Relaxed structures from a DFT study of an ordered monolayer of the phosphonic acid C18H39O3P (R-PO(OH)2 → RPO3H* + ½ H2, R = octadecyl) on bare θ-TaN(0001), ending in Ta

They can include metastable forms, forms that only their symmetry keeps from distorting, and reference structures, such as a clean host or a free molecule. Many lattices were held, and may come from another functional. Learned potentials proposed many of the starting structures, and made any amorphous part.

A slab (18 C, 38 H, 9 N, 3 O, 1 P and 12 Ta atoms), relaxed in rev-vdW-DF2 with the first 9 atoms held:
81
Lattice="2.5375 4.395 0 -5.0749 0 0 0 0 54" pbc="T T F"
Ta 0 0 1
Ta -2.538 1.465 1
Ta 0 2.93 1
N -1.692 0 2.44
N 0.846 1.465 2.44
N -1.692 2.93 2.44
Ta 0 0 3.88
Ta -2.538 1.465 3.88
Ta 0 2.93 3.88
N 0.844 1.466 5.328
N -1.691 2.931 5.328
N 0.846 4.394 5.328
Ta -0.001 0.001 6.783
Ta -2.538 1.465 6.776
Ta -0.001 2.931 6.786
N 0.842 1.468 8.209
N -1.693 2.934 8.207
N 0.846 4.391 8.208
Ta -2.54 1.466 9.654
Ta 0.001 2.934 9.736
Ta -2.533 4.385 9.715
O 0.169 3.022 11.907
O -2.532 4.177 11.878
O -2.751 1.585 11.999
H -3.4 0.829 12.111
P 1.631 3.042 12.359
H -0.946 0.86 14.114
C 1.722 3.092 14.162
H -2.284 2.928 14.392
H 1.165 2.234 14.581
C -1.283 0.03 14.763
H -2.389 0.071 14.762
H -0.829 2.396 16.113
H -4.712 0.164 16.151
C -0.743 0.238 16.18
C -1.132 1.579 16.798
H 1.457 3.808 16.838
H -2.236 1.648 16.878
H 0.601 1.766 18.076
H -0.628 3.98 18.087
C -0.502 1.821 18.169
C -0.888 3.163 18.789
H -0.785 1.002 18.858
H -1.989 3.211 18.908
H 0.882 3.381 20.014
H -2.896 1.188 20.054
C -0.219 3.425 20.138
C -3.141 0.371 20.76
H -0.472 2.607 20.84
H -4.24 0.411 20.895
H -1.357 0.6 21.964
H -2.608 2.795 22.018
C -2.456 0.637 22.1
C -2.842 1.977 22.726
H -0.16 4.214 22.806
H 1.134 2.011 22.87
H -1.05 2.208 23.918
H -4.829 0.01 23.978
C -2.149 2.246 24.061
C -2.53 3.587 24.686
H -2.386 1.43 24.77
H 1.446 3.626 24.829
H -0.739 3.814 25.881
H 0.557 1.618 25.952
C -1.838 3.853 26.022
C 0.318 0.795 26.654
H -2.076 3.033 26.728
H -0.781 0.832 26.795
H -2.969 1.02 27.853
C -4.068 1.051 27.994
H 0.868 3.212 27.952
C 0.617 2.38 28.639
H -4.303 0.223 28.69
H -0.483 2.417 28.762
H -2.692 2.589 29.87
H -1.413 0.403 29.971
C 1.284 2.622 29.994
C 0.876 3.95 30.63
H 1.032 1.79 30.677
H -0.211 3.983 30.812
H 1.382 4.114 31.594

A slab (18 C, 38 H, 9 N, 3 O, 1 P and 12 Ta atoms), relaxed in rev-vdW-DF2 with the first 9 atoms held:
81
Lattice="2.5375 4.395 0 -5.0749 0 0 0 0 54" pbc="T T F"
Ta 0 0 1
Ta -2.538 1.465 1
Ta 0 2.93 1
N -1.692 0 2.44
N 0.846 1.465 2.44
N -1.692 2.93 2.44
Ta 0 0 3.88
Ta -2.538 1.465 3.88
Ta 0 2.93 3.88
N -1.691 0.002 5.328
N -4.228 1.464 5.328
N -1.693 2.93 5.328
Ta 0.001 0.002 6.783
Ta -2.537 1.467 6.787
Ta 0 2.931 6.776
N -1.689 0.003 8.207
N -4.225 1.467 8.209
N -1.696 2.931 8.209
Ta -0.012 0.002 9.716
Ta -2.537 1.472 9.737
Ta 0 2.931 9.653
O -2.549 1.666 11.914
O 2.339 4.299 11.871
O 0.204 2.808 12
H -0.119 1.865 12.109
P -3.264 2.943 12.36
H -1.346 4.073 14.076
C -3.269 3.077 14.161
H 1.111 3.911 14.37
H -3.714 2.166 14.601
H -1.281 2.464 14.803
C -1.888 3.389 14.756
H -2.609 0.624 16.045
H -0.069 0.554 16.06
C -1.992 4.03 16.142
H -2.547 3.362 16.829
C -0.641 4.389 16.756
H -0.037 3.47 16.892
H -3.89 1.656 17.941
H -1.356 1.682 17.971
C -3.296 0.731 18.088
C -1.944 1.09 18.7
H -3.874 0.117 18.804
H -1.36 0.163 18.87
H -2.633 2.798 19.832
H -0.108 2.799 19.903
C -2.058 1.867 20.008
C -0.708 2.217 20.629
H -2.656 1.282 20.733
H -0.136 1.285 20.812
H -1.4 3.932 21.75
H 1.122 3.933 21.845
C -0.829 3 21.934
C 0.516 3.348 22.565
H -1.434 2.419 22.657
H 1.087 2.416 22.748
H -2.722 0.663 23.69
H -0.198 0.664 23.801
C 0.387 4.126 23.873
C -0.81 0.078 24.514
H -0.222 3.541 24.589
H -2.779 3.54 24.7
H -1.522 1.783 25.641
C -0.95 0.851 25.824
H 0.995 1.801 25.777
H -1.563 0.261 26.533
C 0.385 1.198 26.478
H -4.114 0.268 26.652
H -0.345 2.882 27.623
C 0.229 1.95 27.798
H -2.905 2.911 27.786
H -0.388 1.347 28.491
C -3.519 2.294 28.471
H -2.939 1.364 28.634
H 0.814 3.954 29.637
C 1.39 3.024 29.804
H -1.726 3.984 29.824
H 0.775 2.405 30.482
C -2.355 3.356 30.476
H -1.784 2.44 30.698
H -2.501 3.896 31.424

A slab (18 C, 38 H, 9 N, 3 O, 1 P and 12 Ta atoms), relaxed in rev-vdW-DF2 with the first 9 atoms held:
81
Lattice="2.5375 4.395 0 -5.0749 0 0 0 0 54" pbc="T T F"
Ta 0 0 1
Ta -2.538 1.465 1
Ta 0 2.93 1
N -1.692 0 2.44
N 0.846 1.465 2.44
N -1.692 2.93 2.44
Ta 0 0 3.88
Ta -2.538 1.465 3.88
Ta 0 2.93 3.88
N 0.844 1.465 5.328
N -1.691 2.931 5.327
N 0.846 4.393 5.327
Ta 0 0 6.783
Ta -2.538 1.465 6.776
Ta 0 2.93 6.786
N 0.841 1.466 8.208
N -1.69 2.932 8.209
N 0.849 4.394 8.207
Ta -0.014 0 9.717
Ta -2.539 1.465 9.652
Ta -0.001 2.927 9.736
O -0.192 0.112 11.886
O -0.014 2.746 11.888
O -2.327 1.585 12.026
H -2.648 2.532 12.106
P -0.713 1.472 12.365
C -0.615 1.449 14.17
H 1.699 3.695 14.242
H 0.466 1.551 14.385
H -1.101 2.361 14.561
H -2.265 0.176 14.796
C -1.159 0.178 14.832
C -0.661 0.026 16.272
H -4.63 0.093 16.268
H -3.309 2.264 16.274
H -1.01 0.879 16.887
C 1.468 3.106 16.931
H 0.364 3.051 17.01
H -1.877 2.965 18.218
H -3.092 0.741 18.266
C -2.98 2.901 18.31
C -3.35 1.567 18.957
H 1.803 3.732 18.981
H 0.626 1.514 19.09
H -1.563 1.381 20.162
H -0.256 3.567 20.238
C -2.662 1.331 20.301
C -0.489 4.389 20.943
H -2.913 2.155 20.996
H -1.585 4.345 21.101
H 1.321 4.175 22.111
H 0.082 1.974 22.2
C 0.225 4.133 22.27
C -0.143 2.795 22.909
H -2.542 0.559 22.977
H -1.238 2.757 23.074
H -3.403 2.571 24.067
H -4.649 0.377 24.167
C 0.576 2.535 24.232
C 0.206 1.2 24.875
H 0.354 3.357 24.939
H -0.889 1.166 25.042
H -3.052 0.974 26.029
C -4.147 0.942 26.197
H -1.762 3.177 26.151
H 0.711 1.77 26.9
C -1.983 4.008 26.85
H 1.996 3.976 27.014
H -0.171 3.792 28.013
H -1.414 1.603 28.163
C -1.267 3.764 28.177
C -1.645 2.444 28.847
H -4.022 0.205 28.869
H -2.741 2.413 29
H 0.153 2.242 30.029
H -1.108 0.043 30.211
C -0.942 2.219 30.186
C -1.338 0.906 30.858
H -1.168 3.065 30.86
H -2.42 0.88 31.068
H -0.808 0.761 31.813

A slab (36 C, 76 H, 21 N, 6 O, 2 P and 28 Ta atoms), relaxed in rev-vdW-DF2 with the first 21 atoms held:
169
Lattice="-10.1499 2.93 0 -2.5375 -4.395 0 0 0 54" pbc="T T F"
Ta -5.075 -2.93 1
Ta -7.612 -1.465 1
Ta -2.538 -1.465 1
Ta -10.15 0 1
Ta -5.075 0 1
Ta 0 0 1
Ta -7.612 1.465 1
N -6.767 -2.93 2.44
N -1.692 -2.93 2.44
N -9.304 -1.465 2.44
N -4.229 -1.465 2.44
N -6.767 0 2.44
N -1.692 0 2.44
N -9.304 1.465 2.44
Ta -5.075 -2.93 3.88
Ta -7.612 -1.465 3.88
Ta -2.538 -1.465 3.88
Ta -10.15 0 3.88
Ta -5.075 0 3.88
Ta 0 0 3.88
Ta -7.612 1.465 3.88
N -6.771 -2.931 5.327
N -9.306 -1.466 5.329
N -4.229 -1.462 5.325
N -11.841 -0.002 5.328
N -6.768 0 5.331
N -1.689 -0.001 5.325
N -9.304 1.465 5.33
Ta -5.075 -2.928 6.773
Ta -7.616 -1.466 6.783
Ta -2.535 -1.465 6.777
Ta -10.149 0 6.785
Ta -5.079 0.001 6.787
Ta -7.615 1.464 6.79
Ta -10.147 2.927 6.786
N -6.776 -2.934 8.199
N -1.692 -2.932 8.213
N -9.306 -1.47 8.211
N -4.221 -1.455 8.198
N -6.769 -0.004 8.223
N -1.69 -0.002 8.199
N -9.306 1.468 8.219
Ta -5.077 -2.939 9.615
Ta -2.558 -4.349 9.73
Ta -7.608 -1.488 9.682
Ta -2.543 -1.456 9.68
Ta -10.156 0.002 9.704
Ta -7.614 1.46 9.725
Ta -5.064 -0.033 9.753
O -2.467 -4.183 11.939
O -5.372 -0.182 11.855
O -10.213 -0.117 11.87
O -7.497 1.373 11.904
O -7.744 -1.192 11.99
O -2.211 -1.613 12.077
H -8.725 -0.957 12.093
H -1.557 -0.854 12.117
P -11.668 -0.138 12.386
P -6.784 0.097 12.364
H -4.769 1.072 13.93
H -9.822 1.114 14.103
C -11.534 -0.215 14.185
C -6.642 -0.005 14.16
H -6.412 -1.07 14.343
H -11.088 -1.207 14.376
H -2.399 -3.159 14.62
H -7.616 0.196 14.633
C -5.508 0.871 14.727
C -10.652 0.885 14.798
H -1.084 -1.109 14.901
H -8.447 -2.541 15.037
H -4.414 -0.79 15.549
H -5.453 -3.165 15.612
C -4.788 0.193 15.895
H -8.315 1.695 15.94
H -9.584 -0.526 16.02
C -10.072 0.46 16.15
C -3.616 1.005 16.441
H -5.505 -0.024 16.711
C -9.046 1.433 16.728
H -6.516 -2.408 16.805
H -10.889 0.294 16.879
H -9.534 2.385 17.009
H -2.482 -0.679 17.196
H -3.507 -3.074 17.315
H -9.001 -2.425 17.574
H -7.862 -0.128 17.632
C -2.86 0.296 17.564
C -8.282 0.857 17.92
C -4.236 -3.282 18.125
H -4.61 -2.29 18.449
H -3.564 0.054 18.384
C -7.148 1.751 18.417
H -10.092 -1.666 18.736
H -8.984 0.649 18.751
H -0.61 -0.555 18.979
H -11.791 0.012 19.041
H -7.048 -2.183 19.208
H -5.953 0.144 19.238
C -3.522 -3.957 19.295
C -6.35 1.128 19.561
C -2.366 -3.13 19.854
C -7.734 -2.395 20.052
H -1.716 0.239 20.102
H -2.746 -2.141 20.177
H -8.127 -1.411 20.374
H -7.03 0.91 20.407
H -9.915 0.178 20.733
H -8.872 2.536 20.698
H -5.104 -1.938 20.87
H -4.013 0.385 20.878
C -11.786 -0.868 21.018
C -6.947 -3.026 21.199
C -10.627 -0.032 21.556
C -5.799 -2.155 21.705
H -2.356 -4 21.835
H -11.007 0.958 21.878
H -6.197 -1.173 22.027
H -5.099 1.151 22.039
H -9.497 -1.678 22.391
H -8.013 0.362 22.405
H -4.629 -3.775 22.541
H -3.176 -1.707 22.549
C -9.878 -0.689 22.713
C -5.024 -2.79 22.859
C -8.718 0.156 23.236
C -3.877 -1.925 23.378
H -10.584 -0.895 23.54
H -9.098 1.147 23.554
H -5.723 -3.006 23.692
H -4.274 -0.944 23.702
H -7.574 -1.481 24.071
H -6.099 0.566 24.082
H -2.724 -3.556 24.212
H -1.254 -1.505 24.24
C -7.959 -0.493 24.392
C -3.114 -2.57 24.533
C -6.803 0.358 24.913
C -1.964 -1.716 25.063
H -8.663 -0.701 25.221
H -7.188 1.346 25.232
H -3.819 -2.785 25.36
H -2.355 -0.731 25.382
H -5.656 -1.276 25.746
H -4.182 0.772 25.768
H -10.982 -0.426 25.908
H -9.497 1.616 25.939
C -6.043 -0.291 26.069
C -11.366 0.563 26.225
C -4.888 0.559 26.596
C -10.212 1.409 26.759
H -7.811 -2.85 26.921
H -6.747 -0.502 26.897
H -1.928 -2.574 27.049
H -0.448 -0.534 27.078
H -3.758 -1.084 27.425
H -4.794 -3.417 27.451
H -9.08 -0.226 27.607
H -7.592 1.84 27.659
C -4.131 -0.096 27.751
C -9.468 0.759 27.926
C -2.967 0.751 28.263
C -8.323 1.62 28.455
H -4.836 -0.296 28.578
H -5.859 -2.681 28.665
H -10.184 0.551 28.742
H -11.234 -1.809 28.832
H -2.409 0.238 29.062
H -7.784 1.124 29.277

A slab (36 C, 76 H, 21 N, 6 O, 2 P and 28 Ta atoms), relaxed in rev-vdW-DF2 with the first 21 atoms held:
169
Lattice="-10.1499 2.93 0 -2.5375 -4.395 0 0 0 54" pbc="T T F"
Ta -5.075 -2.93 1
Ta -7.612 -1.465 1
Ta -2.538 -1.465 1
Ta -10.15 0 1
Ta -5.075 0 1
Ta 0 0 1
Ta -7.612 1.465 1
N -6.767 -2.93 2.44
N -1.692 -2.93 2.44
N -9.304 -1.465 2.44
N -4.229 -1.465 2.44
N -6.767 0 2.44
N -1.692 0 2.44
N -9.304 1.465 2.44
Ta -5.075 -2.93 3.88
Ta -7.612 -1.465 3.88
Ta -2.538 -1.465 3.88
Ta -10.15 0 3.88
Ta -5.075 0 3.88
Ta 0 0 3.88
Ta -7.612 1.465 3.88
N -6.77 -2.929 5.329
N -9.304 -1.467 5.332
N -4.233 -1.463 5.323
N -11.838 -0.003 5.325
N -6.769 0 5.331
N -1.689 0.003 5.322
N -9.302 1.461 5.33
Ta -5.078 -2.926 6.773
Ta -7.617 -1.466 6.794
Ta -2.536 -1.462 6.766
Ta -10.145 -0.006 6.789
Ta -5.082 0.001 6.783
Ta -7.613 1.462 6.795
Ta -10.144 2.928 6.776
N -6.768 -2.932 8.215
N -9.311 -1.472 8.23
N -4.237 -1.46 8.19
N -11.837 -0.004 8.194
N -6.767 -0.007 8.223
N -1.68 0.016 8.183
N -9.309 1.459 8.221
Ta -2.53 -1.462 9.597
Ta -5.044 -2.933 9.677
Ta -7.607 -1.479 9.739
Ta -10.205 0.018 9.735
Ta -5.027 -0.003 9.715
Ta -0.028 0.005 9.684
Ta -7.631 1.443 9.74
O -7.645 1.596 11.831
O -7.588 -1.609 11.89
O -10.333 -0.172 11.927
O -4.872 0.134 11.888
O -5.281 -2.753 12.002
H -4.974 -1.799 12.062
H -10.244 1.838 12.117
O -9.907 2.781 12.095
P -6.891 -2.89 12.349
P -10.832 -1.537 12.407
H -3.713 -0.673 13.962
H -8.159 0.599 14.125
C -6.86 -3.002 14.154
C -10.671 -1.632 14.2
H -9.602 -1.434 14.391
H -2.403 0.409 14.424
H -5.372 1.267 14.48
H -6.49 -2.048 14.574
C -3.472 0.193 14.604
H -11.238 -0.799 14.653
H -9.644 1.309 14.777
C -8.541 1.401 14.785
H -3.334 -2.3 15.649
H -8.132 -0.958 16.057
C -3.697 -0.215 16.059
H -4.786 -0.318 16.24
C -8.003 1.193 16.204
H -6.901 1.293 16.181
H -1.92 -1.444 16.279
C -3.018 -1.543 16.395
H -3.345 0.58 16.747
C -8.362 -0.169 16.799
H -8.362 1.999 16.87
H -9.456 -0.226 16.971
H -3.094 -4.147 17.302
C -3.347 -2.057 17.795
H -7.773 -2.636 17.893
H -4.448 -2.1 17.912
H -6.527 -0.432 17.906
H -11.806 -0.463 18.007
C -2.761 -3.437 18.086
C -7.617 -0.489 18.096
H -2.988 -1.335 18.554
C -7.953 -1.865 18.668
H -9.036 -1.917 18.897
H -7.829 0.289 18.853
H -10.521 1.255 18.949
C -3.153 -3.981 19.458
H -1.72 0.383 19.534
H -6.068 -2.145 19.694
H -4.705 0.028 19.685
C -10.197 1.957 19.744
H -9.091 1.996 19.679
C -7.15 -2.219 19.92
H -2.815 -3.277 20.244
C -4.919 0.782 20.467
H -10.364 -0.683 20.591
H -7.342 -1.466 20.707
H -6.004 0.7 20.674
C -10.602 1.403 21.108
H -1.558 -1.563 21.177
H -8.926 0.052 21.306
C -10.03 0.015 21.385
H -4.177 -1.714 21.476
H -3.052 0.539 21.539
C -4.137 0.435 21.733
H -10.273 2.102 21.902
H -7.68 1.762 22.209
C -4.428 -0.971 22.258
H -5.516 -1.078 22.434
H -4.369 1.175 22.523
H -11.522 -0.573 22.839
C -10.418 -0.549 22.75
H -8.755 -1.925 22.903
C -9.858 -1.948 23.002
H -3.706 -3.462 23.301
H -2.585 -1.199 23.374
C -3.673 -1.309 23.543
H -10.066 0.138 23.545
H -7.494 -0.21 23.827
C -3.966 -2.711 24.074
H -5.055 -2.82 24.24
H -3.928 -0.565 24.323
C -7.694 1.877 24.369
H -6.032 0.498 24.524
H -8.796 1.856 24.469
C -7.136 0.476 24.62
H -2.13 -2.946 25.197
H -9.871 -1.834 25.163
H -0.777 -0.795 25.18
C -3.221 -3.033 25.369
H -7.286 -2.179 25.487
C -1.001 -0.019 25.939
C -7.516 -0.083 25.99
H -3.463 -2.263 26.129
H -8.62 -0.111 26.078
H -2.087 -0.095 26.131
H -5.845 -1.444 26.202
C -6.95 -1.474 26.274
H -7.171 0.616 26.776
H -9.293 2.626 27.007
H -10.619 0.455 27.13
C -0.229 -0.323 27.223
H -4.524 0.272 27.177
C -7.357 -2.012 27.647
H -8.461 -2.05 27.704
C -10.744 1.271 27.869
H -2.94 -3.904 27.953
H -5.676 -3.362 27.994
C -4.24 1.003 27.954
H -1.669 -1.656 28.134
H -7.039 -1.293 28.426
H -8.843 0.927 28.834
H -4.6 0.617 28.922
H -10.208 -1.203 29.094
C -9.913 0.958 29.114
C -10.305 -0.354 29.789
H -10.013 1.79 29.834
H -11.353 -0.326 30.129
H -9.674 -0.563 30.666

A slab (36 C, 76 H, 21 N, 6 O, 2 P and 28 Ta atoms), relaxed in rev-vdW-DF2 with the first 21 atoms held:
169
Lattice="-5.0749 5.86 0 -7.6124 -1.465 0 0 0 54" pbc="T T F"
Ta -5.075 0 1
Ta 0 0 1
Ta -7.612 1.465 1
Ta -2.538 1.465 1
Ta -10.15 2.93 1
Ta -5.075 2.93 1
Ta -7.612 4.395 1
N -6.767 0 2.44
N -1.692 0 2.44
N -9.304 1.465 2.44
N -4.229 1.465 2.44
N -6.767 2.93 2.44
N -9.304 4.395 2.44
N -4.229 4.395 2.44
Ta -5.075 0 3.88
Ta 0 0 3.88
Ta -7.612 1.465 3.88
Ta -2.538 1.465 3.88
Ta -10.15 2.93 3.88
Ta -5.075 2.93 3.88
Ta -7.612 4.395 3.88
N -6.765 0.002 5.324
N -1.697 -0.001 5.327
N -9.306 1.464 5.33
N -4.229 1.465 5.331
N -6.766 2.933 5.329
N -9.305 4.393 5.331
N -4.226 4.391 5.327
Ta -5.073 0.001 6.784
Ta -7.613 1.469 6.776
Ta -2.541 1.465 6.788
Ta -10.148 2.927 6.79
Ta -5.073 2.928 6.785
Ta -7.616 4.395 6.788
Ta -5.075 5.858 6.767
N -6.766 0.007 8.189
N -1.701 -0.005 8.201
N -9.3 1.461 8.216
N -4.229 1.467 8.221
N -6.767 2.936 8.21
N -9.31 4.389 8.228
N -4.222 4.389 8.198
Ta -7.614 -1.457 9.604
Ta -5.103 -0.016 9.687
Ta -7.613 1.444 9.672
Ta -2.491 1.443 9.721
Ta -10.173 2.955 9.746
Ta -5.09 2.951 9.725
Ta -7.593 4.38 9.731
O -5.041 2.678 11.787
O -2.637 1.584 11.925
O -10.025 2.923 11.914
H -8.455 0.79 12.021
O -7.811 1.565 11.989
O -7.773 4.169 11.965
H -3.981 -0.516 12.085
O -4.729 0.171 12.069
P -4.097 1.65 12.393
P -8.586 2.946 12.419
H -5.526 3.657 13.935
H -3.835 4.086 13.993
C -4.216 1.951 14.177
C -8.533 2.864 14.23
H -9.196 2.037 14.545
H -7.502 2.575 14.5
C -4.583 3.42 14.458
H -8.229 4.97 14.543
H -4.991 1.276 14.581
H -9.93 4.486 14.572
H -3.26 1.668 14.652
C -8.919 4.184 14.903
H -12.018 4.393 15.683
H -6.104 5.38 15.707
C -4.721 3.733 15.945
C -5.126 5.188 16.192
H -5.471 3.057 16.405
C -8.873 4.149 16.435
H -3.768 3.521 16.47
H -5.165 -0.056 16.645
H -3.466 0.41 16.579
H -9.568 3.378 16.819
H -7.861 3.85 16.772
C -4.157 -0.34 17.009
H -7.437 0.357 17.399
H -1.524 1.344 17.506
C -5.202 5.553 17.673
C -8.134 -0.318 17.936
H -11.832 3.888 18.146
H -5.92 4.881 18.183
H -3.821 1.937 18.42
C -4.131 -0.195 18.529
H -5.515 1.464 18.54
H -3.123 -0.444 18.915
C -4.505 1.233 18.934
H -4.826 -0.917 18.998
H -7.839 2.167 19.188
H -9.535 1.688 19.329
C -8.137 0.033 19.423
C -8.522 1.481 19.728
H -7.133 -0.17 19.845
H -1.215 0.817 19.958
H -4.175 3.656 20.187
H -5.87 3.182 20.335
C -4.478 1.528 20.431
C -4.858 2.978 20.738
H -3.468 1.317 20.835
H -5.166 0.842 20.963
H -8.182 3.932 21.021
C -8.486 1.798 21.223
H -9.877 3.457 21.178
H -7.473 1.583 21.616
C -8.86 3.241 21.561
H -9.167 1.108 21.76
H -12.137 3.994 21.943
H -6.219 4.987 22.114
C -4.826 3.333 22.223
C -5.202 4.787 22.507
H -3.814 3.131 22.627
H -3.425 -0.184 22.849
H -5.509 2.661 22.778
H -5.119 -0.656 23.017
C -8.806 3.545 23.058
H -7.788 3.328 23.438
C -9.175 4.989 23.396
H -9.481 2.855 23.599
H -7.392 -0.05 23.726
H -1.473 0.94 23.908
C -5.152 5.145 23.992
C -8.064 -0.728 24.29
H -11.747 3.479 24.381
H -5.826 4.47 24.555
H -3.74 1.576 24.661
H -5.432 1.1 24.835
C -4.04 -0.555 24.889
C -4.412 0.891 25.214
H -8.095 5.094 25.269
H -9.787 4.618 25.44
H -7.706 1.747 25.544
H -9.398 1.267 25.72
C -8.001 -0.386 25.778
C -8.377 1.06 26.098
H -6.98 -0.59 26.156
H -1.056 0.395 26.338
H -4.056 3.35 26.473
C -4.35 1.217 26.705
H -5.746 2.87 26.656
C -4.724 2.663 27.03
H -3.33 1.009 27.082
H -5.019 0.53 27.259
H -8.014 3.518 27.378
H -9.708 3.041 27.529
C -8.315 1.385 27.592
C -8.693 2.83 27.92
H -7.295 1.178 27.969
H -8.985 0.696 28.143
H -11.973 3.677 28.306
C -4.656 2.991 28.522
H -6.06 4.661 28.496
C -5.032 4.44 28.829
H -3.635 2.784 28.892
H -5.323 2.306 29.077
H -3.252 -0.559 29.228
C -8.649 3.149 29.415
H -10.035 4.835 29.387
C -9.014 4.599 29.73
H -7.638 2.928 29.803
H -4.973 4.66 29.907
H -9.335 2.468 29.952
H -8.969 4.803 30.811

A slab (36 C, 76 H, 21 N, 6 O, 2 P and 28 Ta atoms), relaxed in rev-vdW-DF2 with the first 21 atoms held:
169
Lattice="-10.1499 2.93 0 -2.5375 -4.395 0 0 0 54" pbc="T T F"
Ta -5.075 -2.93 1
Ta -7.612 -1.465 1
Ta -2.538 -1.465 1
Ta -10.15 0 1
Ta -5.075 0 1
Ta 0 0 1
Ta -7.612 1.465 1
N -6.767 -2.93 2.44
N -1.692 -2.93 2.44
N -9.304 -1.465 2.44
N -4.229 -1.465 2.44
N -6.767 0 2.44
N -1.692 0 2.44
N -9.304 1.465 2.44
Ta -5.075 -2.93 3.88
Ta -7.612 -1.465 3.88
Ta -2.538 -1.465 3.88
Ta -10.15 0 3.88
Ta -5.075 0 3.88
Ta 0 0 3.88
Ta -7.612 1.465 3.88
N -6.766 -2.93 5.326
N -1.695 -2.929 5.328
N -9.302 -1.467 5.326
N -4.228 -1.468 5.328
N -6.769 -0.001 5.326
N -1.693 -0.003 5.33
N -9.302 1.47 5.324
Ta -2.541 -4.391 6.786
Ta -5.075 -2.934 6.787
Ta -7.614 -1.469 6.783
Ta -2.541 -1.466 6.794
Ta -10.147 0.006 6.773
Ta -5.076 -0.005 6.772
Ta -7.608 1.468 6.782
N -6.773 -2.937 8.205
N -1.701 -2.937 8.212
N -9.299 -1.471 8.206
N -4.236 -1.479 8.212
N -6.77 -0.003 8.212
N -1.699 -0.004 8.223
N -9.284 1.492 8.193
Ta -10.132 0.021 9.591
Ta -5.096 -0.013 9.639
Ta -5.124 -2.975 9.729
Ta -7.588 -1.449 9.73
Ta -7.614 1.481 9.739
Ta -10.14 2.913 9.732
Ta -2.53 -1.479 9.778
H -10.905 -1.352 10.678
O -2.793 -4.28 11.843
O -4.989 -2.957 11.81
O -2.763 -1.704 11.784
O -7.354 -1.36 11.876
O -5.201 0.036 11.909
O -7.489 1.251 11.932
H -4.754 0.905 12.103
P -3.504 -2.991 12.284
P -6.795 -0.022 12.38
H -1.38 -2.192 13.902
C -3.41 -2.911 14.081
C -6.644 -0.106 14.177
H -4.855 1.143 14.151
H -11.648 -0.986 14.266
H -3.897 -1.97 14.396
H -6.243 -1.116 14.375
H -3.98 -3.755 14.51
C -1.936 -2.93 14.511
H -7.66 -0.072 14.606
C -5.727 0.959 14.804
H -8.802 -2.473 14.87
H -9.91 1.131 15.634
H -5.933 -2.678 15.993
C -1.727 -2.604 15.988
H -4.712 -0.46 16.069
H -2.221 -1.639 16.222
H -9.906 -0.552 16.183
C -5.191 0.532 16.175
C -10.395 0.431 16.344
H -2.22 -3.365 16.628
C -6.708 -2.885 16.758
H -6.026 0.389 16.886
H -7.197 -1.914 16.968
H -8.213 1.777 17.305
H -4.248 -2.174 17.826
H -2.976 0.034 17.788
C -10.134 0.908 17.769
H -8.123 0.131 17.949
H -10.664 1.868 17.932
C -3.48 0.993 18.021
C -8.65 1.099 18.067
H -10.571 0.192 18.493
C -4.995 -2.427 18.603
H -4.239 0.753 18.789
H -8.991 -1.868 18.941
H -5.501 -1.474 18.859
C -8.369 1.664 19.456
H -3.779 -3.924 19.584
H -11.439 -1.766 19.572
H -2.475 -1.782 19.639
H -6.352 0.904 19.636
C -6.882 1.873 19.728
C -4.274 -2.966 19.838
H -8.793 0.988 20.226
C -3.237 -2.001 20.411
H -5.017 -3.212 20.621
H -7.23 -1.036 20.563
H -3.722 -1.032 20.64
C -9.131 -1.916 21.099
H -9.672 -0.954 21.193
H -7.105 -2.654 21.261
C -7.644 -1.69 21.355
H -10.854 1.512 21.429
H -2.094 -3.514 21.46
C -2.546 -2.526 21.67
H -7.008 1.821 21.888
C -1.474 -1.582 22.209
H -5.456 -0.187 22.176
H -1.922 -0.587 22.399
H -3.304 -2.707 22.457
C -7.349 -1.079 22.722
H -7.891 -0.119 22.82
H -5.318 -1.809 22.862
C -5.86 -0.849 22.968
H -9.095 1.932 23.241
H -10.512 -0.153 23.306
H -7.756 -1.737 23.515
C -10.952 0.847 23.486
H -3.656 0.646 23.797
C -9.875 1.791 24.016
H -0.165 -0.137 24.18
H -1.571 -2.235 24.27
C -5.555 -0.245 24.337
H -6.097 0.714 24.442
H -3.525 -0.978 24.48
C -4.065 -0.017 24.585
H -9.923 -1.968 25.1
H -5.961 -0.908 25.127
H -8.778 0.306 25.145
C -9.227 1.304 25.31
H -4.395 -2.936 25.456
C -8.168 2.256 25.866
C -3.772 0.581 25.96
H -6.847 -2.851 26.061
H -11.163 -1.149 26.05
H -1.749 -0.166 26.144
H -10.014 1.152 26.077
C -4.823 -3.597 26.236
H -4.195 -0.081 26.74
H -6.999 0.788 26.94
H -8.31 -1.377 27.047
H -2.59 -2.165 27.144
C -7.52 1.743 27.152
C -4.553 -2.997 27.615
H -5.08 -2.028 27.695
C -9.078 -1.669 27.79
H -2.534 -3.77 27.91
C -3.066 -2.804 27.908
H -8.312 1.495 27.884
H -9.614 -0.734 28.048
H -5.002 -3.649 28.388
H -5.275 1.271 28.763
H -2.904 -2.329 28.889
C -8.387 -2.22 29.038
H -6.694 -0.845 29.001
C -7.462 -1.204 29.705
H -6.616 1.839 29.76
H -8.028 -0.323 30.048
H -6.942 -1.63 30.576
